Calculated properties

Q: What does HSE12 give for N8Nb3TiZr3 (R-3m, rhombohedral)?
A: The average DOS within approximately ±0.4 eV of the Fermi level is 0.263 states/eV per atom.